Simulation summary

With r2SCAN with a full core hole, we obtain for an O atom (neighbours Ga at 1.85 Å (which has 4 O), Ga at 1.86 Å (4 O), Ga at 1.88 Å (4 O)) in amorphous Ga₂O₃ (defect-free, melt-quenched sample 2, broadened by 1 eV, energy scale aligned to the experimental peak of ZnO) (remark: such values missed their lab check; a learned potential made the glass) an onset of the O K-edge absorption (where the cross-section reaches 0.25 Mb) of 533.24 eV, a centroid of the O K-edge absorption (over 528 to 548 eV) of 539.14 eV, a peak energy of the O K-edge absorption (1st of 3 peaks) of 534.5 eV, a peak energy of the O K-edge absorption (2nd of 3 peaks) of 537.9 eV and a peak energy of the O K-edge absorption (3rd of 3 peaks) of 539.9 eV.
Calculations on an O atom (neighbours Ga at 1.88 Å (which has 5 O), In at 2.14 Å (6 O), In at 2.35 Å (6 O), In at 2.50 Å (6 O)) in In-Ga-O in the amorphous phase (In:Ga at. ratio 1:1) (defect-free melt-quenched model 2, after rearrangement to a lower-energy configuration, 1 eV broadening, energies calibrated against the measured peak of ZnO) with r2SCAN with half a core hole (remark: such values missed their lab check; a learned potential made the glass) yield an onset of the O K-edge absorption (where the cross-section reaches 0.25 Mb) of 531.55 eV, a centroid of the O K-edge absorption (over 528 to 548 eV) of 538.76 eV, a peak energy of the O K-edge absorption (1st of 3 peaks) of 533.9 eV, a peak energy of the O K-edge absorption (2nd of 3 peaks) of 539.3 eV and a peak energy of the O K-edge absorption (3rd of 3 peaks) of 546.1 eV.
With r2SCAN with half a core hole, we obtain for an O atom (neighbours Zn at 1.86 Å (which has 4 O), In at 2.08 Å (6 O), In at 2.08 Å (6 O)) in amorphous phase of InGaZnO₄ (270 K/ps quench) (defect-free, melt-quenched sample 2, broadened by 1 eV, energy scale aligned to the experimental peak of ZnO) (remark: such values missed their lab check; a learned potential made the glass) an onset of the O K-edge absorption (where the cross-section reaches 0.25 Mb) of 531.52 eV, a centroid of the O K-edge absorption (over 528 to 548 eV) of 538.70 eV, a peak energy of the O K-edge absorption (1st of 3 peaks) of 533.3 eV, a peak energy of the O K-edge absorption (2nd of 3 peaks) of 537.6 eV and a peak energy of the O K-edge absorption (3rd of 3 peaks) of 540.3 eV.
With LAK with a full core hole on r2SCAN geometries, we obtain for an O atom (neighbours Ga at 1.81 Å (which has 4 O), Zn at 1.95 Å (4 O), In at 2.28 Å (4 O); 3.19 Å from the defect) at an O vacancy (charge 0; the missing O was bonded to 1 In and 2 Ga; nearest metals Ga at 1.4 Å, In at 1.7 Å, Ga at 2.9 Å, Zn at 3.3 Å and Ga at 3.4 Å) in amorphous phase of In-Ga-Zn-O with 1:2:1 cation stoichiometry (1 eV broadening applied, energy calibrant: measured ZnO peak) (remark: such values missed their lab check; a learned potential made the glass) an onset of the O K-edge absorption (where the cross-section reaches 0.25 Mb) of 531.34 eV, a centroid of the O K-edge absorption (over 528 to 548 eV) of 538.31 eV, a peak energy of the O K-edge absorption (1st of 2 peaks) of 537.0 eV and a peak energy of the O K-edge absorption (2nd of 2 peaks) of 545.6 eV.
With r2SCAN with a full core hole, we obtain for an O atom (neighbours Zn at 1.88 Å (which has 4 O), In at 2.15 Å (5 O), In at 2.19 Å (5 O)) in amorphous phase of In-Ga-Zn-O with 2:1:1 cation stoichiometry (defect-free, melt-quenched sample 4, broadened by 1 eV, energy scale aligned to the experimental peak of ZnO) (remark: such values missed their lab check; a learned potential made the glass) an onset of the O K-edge absorption (where the cross-section reaches 0.25 Mb) of 531.38 eV, a centroid of the O K-edge absorption (over 528 to 548 eV) of 538.14 eV, a peak energy of the O K-edge absorption (1st of 3 peaks) of 533.3 eV, a peak energy of the O K-edge absorption (2nd of 3 peaks) of 541.0 eV and a peak energy of the O K-edge absorption (3rd of 3 peaks) of 543.4 eV.
Calculations on an O atom (neighbours Ga at 1.83 Å (which has 5 O), In at 2.08 Å (5 O), In at 2.11 Å (6 O)) in amorphous phase of In-Ga-Zn-O with 3:1:2 cation stoichiometry (defect-free, melt-quenched sample 2, broadened by 1 eV, energy scale aligned to the experimental peak of ZnO) with r2SCAN with half a core hole (remark: such values missed their lab check; a learned potential made the glass) yield an onset of the O K-edge absorption (where the cross-section reaches 0.25 Mb) of 532.14 eV, a centroid of the O K-edge absorption (over 528 to 548 eV) of 539.21 eV, a peak energy of the O K-edge absorption (1st of 4 peaks) of 534.1 eV, a peak energy of the O K-edge absorption (2nd of 4 peaks) of 536.2 eV, a peak energy of the O K-edge absorption (3rd of 4 peaks) of 540.7 eV and a peak energy of the O K-edge absorption (4th of 4 peaks) of 545.8 eV.
Calculations on an O atom (neighbours Ga at 1.85 Å (which has 5 O), In at 2.07 Å (6 O), In at 2.17 Å (6 O)) in amorphous phase of In-Ga-Zn-O with 4:1:1 cation stoichiometry (defect-free, melt-quenched sample 4, broadened by 1 eV, energy scale aligned to the experimental peak of ZnO) with r2SCAN with half a core hole (remark: such values missed their lab check; a learned potential made the glass) yield an onset of the O K-edge absorption (where the cross-section reaches 0.25 Mb) of 532.19 eV, a centroid of the O K-edge absorption (over 528 to 548 eV) of 538.74 eV, a peak energy of the O K-edge absorption (1st of 3 peaks) of 534.2 eV, a peak energy of the O K-edge absorption (2nd of 3 peaks) of 538.4 eV and a peak energy of the O K-edge absorption (3rd of 3 peaks) of 547.2 eV.
Calculations on an O atom (neighbours Ga at 1.85 Å (which has 4 O), In at 2.08 Å (5 O), In at 2.19 Å (4 O); 3.57 Å from the defect) at an O vacancy (charge 0; the missing O was bonded to 1 In, 1 Ga and 2 Zn; nearest metals Zn at 1.6 Å, In at 1.9 Å, Zn at 2.3 Å, Ga at 2.5 Å and Zn at 3.2 Å) in amorphous phase of In-Ga-Zn-O with 1:1:2 cation stoichiometry (1 eV broadening applied, energy calibrant: measured ZnO peak) with r2SCAN with half a core hole (remark: such values missed their lab check; a learned potential made the glass; it may ionize in a larger cell; includes a lasting rearrangement of the glass) yield an onset of the O K-edge absorption (where the cross-section reaches 0.25 Mb) of 531.60 eV, a centroid of the O K-edge absorption (over 528 to 548 eV) of 538.35 eV, a peak energy of the O K-edge absorption (1st of 3 peaks) of 534.0 eV, a peak energy of the O K-edge absorption (2nd of 3 peaks) of 537.2 eV and a peak energy of the O K-edge absorption (3rd of 3 peaks) of 543.7 eV.
Calculations on a random O atom in amorphous phase of In-Ga-Zn-O with 1:3:6 cation stoichiometry (defect-free) with r2SCAN with half a core hole (remark: such values missed their lab check; a learned potential made the glass) yield an onset of the O K-edge absorption (where the cross-section reaches 0.25 Mb, with 1 eV broadening, calibrated to ZnO's measured peak, mean over 32 sites) of 532.26 eV, an onset of the O K-edge absorption (where the cross-section reaches 0.25 Mb, with 1 eV broadening, calibrated to ZnO's measured peak, lowest of 32 sites) of 531.31 eV, an onset of the O K-edge absorption (where the cross-section reaches 0.25 Mb, with 1 eV broadening, calibrated to ZnO's measured peak, highest of 32 sites) of 533.34 eV, a scatter (1σ) of the onset of the O K-edge absorption (over 32 sites) of 0.50 eV, an onset of the O K-edge absorption (where the cross-section reaches 0.25 Mb, with 1 eV broadening, calibrated to ZnO's measured peak, mean over the 4 sites where it's bonded to 2 Ga and 1 Zn) of 532.54 eV and an onset of the O K-edge absorption (where the cross-section reaches 0.25 Mb, with 1 eV broadening, calibrated to ZnO's measured peak, mean over the 3 sites where it's bonded to 1 Ga and 2 Zn) of 532.26 eV.
With r2SCAN with a full core hole, we obtain for an O atom (neighbours Zn at 2.01 Å (which has 4 O), In at 2.10 Å (5 O), Zn at 2.10 Å (5 O), In at 2.17 Å (5 O)) in amorphous In-Ga-Zn oxide (In:Ga:Zn = 1:1:4) (defect-free, quenched sample 3, 1 eV broadening, energy scale calibrated to ZnO's measured peak) (remark: such values missed their lab check; a learned potential made the glass) an onset of the O K-edge absorption (where the cross-section reaches 0.25 Mb) of 531.36 eV, a centroid of the O K-edge absorption (over 528 to 548 eV) of 538.60 eV, a peak energy of the O K-edge absorption (1st of 5 peaks) of 532.9 eV, a peak energy of the O K-edge absorption (2nd of 5 peaks) of 535.8 eV, a peak energy of the O K-edge absorption (3rd of 5 peaks) of 538.6 eV and a peak energy of the O K-edge absorption (4th of 5 peaks) of 540.3 eV.
Calculations on an O atom (neighbours In at 2.09 Å (which has 6 O), In at 2.13 Å (5 O), In at 2.13 Å (5 O)) in In-Ga-O in the amorphous phase (In:Ga at. ratio 3:1) (defect-free melt-quenched model 1, after rearrangement to a lower-energy configuration, 1 eV broadening, energies calibrated against the measured peak of ZnO) with LAK with a full core hole on r2SCAN geometries (remark: such values missed their lab check; a learned potential made the glass) yield an onset of the O K-edge absorption (where the cross-section reaches 0.25 Mb) of 531.09 eV, a centroid of the O K-edge absorption (over 528 to 548 eV) of 538.11 eV, a peak energy of the O K-edge absorption (1st of 3 peaks) of 533.0 eV, a peak energy of the O K-edge absorption (2nd of 3 peaks) of 538.4 eV and a peak energy of the O K-edge absorption (3rd of 3 peaks) of 542.2 eV.
Calculations on an O atom (neighbours Zn at 2.00 Å (which has 5 O), In at 2.10 Å (4 O), In at 2.30 Å (5 O), In at 2.31 Å (5 O); 2.6 Å from the defect) at an O vacancy (charge 0; the missing O was bonded to 1 In, 1 Ga and 1 Zn; nearest metals Ga at 1.6 Å, Zn at 1.7 Å, In at 2.3 Å, In at 3.0 Å and Zn at 3.1 Å) in amorphous phase of In-Ga-Zn-O with 4:2:3 cation stoichiometry (1 eV broadening applied, energy calibrant: measured ZnO peak) with LAK with a full core hole on r2SCAN geometries (remark: such values missed their lab check; a learned potential made the glass) yield an onset of the O K-edge absorption (where the cross-section reaches 0.25 Mb) of 530.95 eV, a centroid of the O K-edge absorption (over 528 to 548 eV) of 538.18 eV, a peak energy of the O K-edge absorption (1st of 3 peaks) of 534.7 eV, a peak energy of the O K-edge absorption (2nd of 3 peaks) of 537.4 eV and a peak energy of the O K-edge absorption (3rd of 3 peaks) of 542.7 eV.
Calculations on an O atom (neighbours In at 2.05 Å (which has 5 O), In at 2.09 Å (5 O), In at 2.17 Å (5 O); 2.78 Å from the defect) at an O vacancy (charge +2; the missing O was bonded to 4 In; nearest metals In at 2.1 Å, In at 2.2 Å, In at 2.9 Å, In at 3.0 Å and In at 3.9 Å) in amorphous In₂O₃ (1 eV broadening applied, energy calibrant: measured ZnO peak) with r2SCAN with half a core hole (remark: such values missed their lab check; a learned potential made the glass) yield an onset of the O K-edge absorption (where the cross-section reaches 0.25 Mb) of 531.09 eV, a centroid of the O K-edge absorption (over 528 to 548 eV) of 538.24 eV, a peak energy of the O K-edge absorption (1st of 2 peaks) of 533.2 eV and a peak energy of the O K-edge absorption (2nd of 2 peaks) of 537.4 eV.
With LAK with a full core hole on r2SCAN geometries, we obtain for an O atom (neighbours Ga at 1.85 Å (which has 4 O), In at 2.15 Å (6 O), In at 2.18 Å (6 O); 3.21 Å from the defect) at an O vacancy (charge 0; the missing O was bonded to 2 In and 1 Ga; nearest metals Ga at 1.6 Å, In at 1.9 Å, In at 2.6 Å, In at 3.5 Å and In at 3.7 Å) in amorphous phase of In-Ga-Zn-O with 3:1:1 cation stoichiometry (1 eV broadening applied, energy calibrant: measured ZnO peak) (remark: such values missed their lab check; a learned potential made the glass; it may ionize in a larger cell) an onset of the O K-edge absorption (where the cross-section reaches 0.25 Mb) of 531.84 eV, a centroid of the O K-edge absorption (over 528 to 548 eV) of 538.28 eV, a peak energy of the O K-edge absorption (1st of 3 peaks) of 533.5 eV, a peak energy of the O K-edge absorption (2nd of 3 peaks) of 536.2 eV and a peak energy of the O K-edge absorption (3rd of 3 peaks) of 538.2 eV.
With LAK with a full core hole on r2SCAN geometries, we obtain for an O atom (neighbours In at 2.08 Å (which has 5 O), In at 2.17 Å (5 O), In at 2.31 Å (6 O), In at 2.42 Å (6 O); 2.47 Å from the defect) at an O vacancy (charge +2; the missing O was bonded to 4 In; nearest metals In at 2.3 Å, In at 2.4 Å, In at 2.4 Å, In at 2.8 Å and In at 3.4 Å) in amorphous In-Ga-Zn oxide (In:Ga:Zn = 10:1:1) (1 eV broadening, energy scale calibrated to ZnO's measured peak) (remark: such values missed their lab check; a learned potential made the glass) an onset of the O K-edge absorption (where the cross-section reaches 0.25 Mb) of 530.50 eV, a centroid of the O K-edge absorption (over 528 to 548 eV) of 538.38 eV, a peak energy of the O K-edge absorption (1st of 4 peaks) of 533.7 eV, a peak energy of the O K-edge absorption (2nd of 4 peaks) of 538.5 eV, a peak energy of the O K-edge absorption (3rd of 4 peaks) of 541.8 eV and a peak energy of the O K-edge absorption (4th of 4 peaks) of 546.9 eV.